Calculated properties

r2SCAN+rVV10 run on amorphous SiO2 with 4.1 OH per nm², etch step (*O)3SiF + CF4(g) → (*O)2SiF2 + *OCF3 (CF4 breaking the Si-O back bond), at the Si that starts bonded to F at 1.56, O at 1.61, O at 1.62 and O at 1.63 Å, whose 1.63 Å bond breaks, 1.45 nm² cell (remark: one patch of a glass that a learned potential made; one site of one small amorphous model; the surface is metastable, as it has a lower form; so low a frequency is only rough) finished: TS imaginary frequency (lower bound) = 104 cm⁻¹